First-principles data

- monoclinic Ba3Se4I2 in C2/c, No. 15: r²SCAN+rVV10 mean phonon frequency (Ba) 83 cm-1, mean phonon frequency (Se) 127 cm-1, mean phonon frequency (I) 62 cm-1
- orthorhombic VO in Pmmn, No. 59: r²SCAN+U mean phonon frequency (V) 260 cm-1, mean phonon frequency (O) 435 cm-1
- orthorhombic BaMg5Si3 in Cmcm, No. 63: r2SCAN mean phonon frequency (Ba) 67 cm-1, mean phonon frequency (Mg) 219 cm-1, mean phonon frequency (Si) 225 cm-1
- epsilon-Ag3Sn in Pmmn, No. 59: r2SCAN mean phonon frequency (Ag) 88 cm-1, mean phonon frequency (Sn) 99 cm-1
- rhombohedral MgVO2 in R-3m, No. 166: r²SCAN+U mean phonon frequency (Mg) 345 cm-1, mean phonon frequency (V) 267 cm-1, mean phonon frequency (O) 444 cm-1
- monoclinic Ba2GaSnAs in P2_1/m, No. 11: r²SCAN+rVV10 mean phonon frequency 105 cm-1, Debye temperature of the mean phonon frequency 201 K, widest phonon gap 79 cm-1, zero point energy 19.5 meV/atom, isochoric specific heat at 298 K 0.226 J/(g K)
- orthorhombic C10H8Cl2MnN2 in Pban, No. 50: r²SCAN+rVV10 mean phonon frequency (N) 714 cm-1, mean phonon frequency (H) 1673 cm-1, mean phonon frequency (Mn) 159 cm-1, mean phonon frequency (C) 862 cm-1, mean phonon frequency (Cl) 157 cm-1
- hexagonal La5CuBi3 in P6_3/mcm, No. 193: r²SCAN+rVV10 mean phonon frequency (La) 88 cm-1, mean phonon frequency (Cu) 93 cm-1, mean phonon frequency (Bi) 74 cm-1
- Zr2TlC MAX phase: r2SCAN mean phonon frequency (Zr) 193 cm-1, mean phonon frequency (Tl) 77 cm-1, mean phonon frequency (C) 530 cm-1
- full-Heusler Co2VGa: r2SCAN mean phonon frequency (Co) 206 cm-1, mean phonon frequency (V) 242 cm-1, mean phonon frequency (Ga) 201 cm-1
- monoclinic YTeO4F in C2/m, No. 12: r2SCAN mean phonon frequency (Y) 184 cm-1, mean phonon frequency (Te) 237 cm-1, mean phonon frequency (O) 414 cm-1, mean phonon frequency (F) 273 cm-1
- hexagonal Cs2KAs in P6_3/mmc, No. 194: r²SCAN+rVV10 mean phonon frequency (Cs) 52 cm-1, mean phonon frequency (K) 97 cm-1, mean phonon frequency (As) 84 cm-1
- rhombohedral BaAlF6 in R-3m, No. 166: r2SCAN mean phonon frequency 253 cm-1, Debye temperature of the mean phonon frequency 485 K, widest phonon gap 125 cm-1, zero point energy 47.0 meV/atom, isochoric specific heat at 298 K 0.616 J/(g K)
- trigonal MgZnPdF6 in P-31c, No. 163: r2SCAN mean phonon frequency (Mg) 348 cm-1, mean phonon frequency (Zn) 192 cm-1, mean phonon frequency (Pd) 160 cm-1, mean phonon frequency (F) 297 cm-1
- monoclinic PbTeF6 in P2_1/c, No. 14: r2SCAN mean phonon frequency (Pb) 73 cm-1, mean phonon frequency (Te) 188 cm-1, mean phonon frequency (F) 263 cm-1
- AgCuHgGeSe4 in I-4: r²SCAN+rVV10 mean phonon frequency 131 cm-1, Debye temperature of the mean phonon frequency 252 K, widest phonon gap 42 cm-1, zero point energy 24.4 meV/atom, isochoric specific heat at 298 K 0.251 J/(g K)